At the PBE level, MgHgGeSe4 (C2, monoclinic) shows a Mg–neighbour distance averaged over the 4 closest atoms of 2.614 Å.
At the r2SCAN level, Mg3Cd5Zn2S6Se4 (P1, triclinic) shows a Mg–neighbour distance averaged over the 4 closest atoms of 2.493 Å.
At the PBEsol level, MgZnGe2O6 (Cm) shows a Mg–neighbour distance averaged over the 4 closest atoms of 1.963 Å and a Zn–neighbour distance averaged over the 4 closest atoms of 2.080 Å.
According to LDA, Mg3ZnSe3Te (P1, triclinic) has a Mg–neighbour distance averaged over the 4 closest atoms of 2.592 Å.
According to r2SCAN, MgZn3O4 (Pm, monoclinic) has a Mg–neighbour distance averaged over the 4 closest atoms of 1.963 Å.
According to PBEsol, CdMg3Te4 (Pm, monoclinic) has a Mg–neighbour distance averaged over the 4 closest atoms of 2.788 Å.